Simulation summary

clean β-Si3N4(10-10) slab, Cl atom (bonded to Si of the surface) of reacted SiMe3Cl (split into C3H9Si (on N) and Cl (on Si)), adsorption density 0.76 nm⁻² | PBEsol ΔSCF on r²SCAN+rVV10 geometries (remark: its lab check passed, but had no case like this; other products may be lower) | core-level Cl 2p3/2 binding energy (from the vacuum level of the adsorbate-free surface, calibrated to one measured line): 205.37 eV
Al2O3(1-102) (α phase, hydroxylated, terminal OH: 4.1 nm⁻², bridging OH: 4.1 nm⁻²), Cl atom (bonded to Hf, and to Al of the surface; accepting an H bond from O; one of 2 alike) of intact adsorbed HfCl4, adsorption density 0.82 nm⁻² | r²SCAN ΔSCF on r²SCAN+rVV10 geometries (remark: its lab check passed, but had no case like this; a bond of the surface opens) | core-level Cl 2p3/2 binding energy (from the vacuum level of the adsorbate-free surface, calibrated to one measured line): 203.64 eV
bare Rh(111), Cl atom (bonded to W) of intact adsorbed WCl5, coverage 1.01 per nm² | r²SCAN ΔSCF on r²SCAN+rVV10 geometries (remark: its lab check passed, but had no case like this; includes a rearrangement of the slab; may be in another magnetic state; at best metastable, as a reacted form is lower; a charge-transfer final state, so the main line may lie higher; may include a change of magnetic state) | core-level Cl 2p3/2 binding energy (from the Fermi level, calibrated to one measured line): 197.44 eV
bare MgO (100) substrate, Cl atom (in Cl3Si; bonded to Si, and to Mg of the surface; Cl-Si 2.19 Å, Cl-surface Mg 2.67 Å; one of 2 alike) of the adsorbed product of the step Si2Cl6 → SiCl3* + SiCl3* (SiCl3 = trichlorosilyl), adsorption density 0.71 nm⁻² | PBEsol ΔSCF on r²SCAN+rVV10 geometries (remark: its lab check passed, but had no case like this; the product may have lower forms) | core-level Cl 2p3/2 binding energy (from the vacuum level of the adsorbate-free surface, calibrated to one measured line): 203.27 eV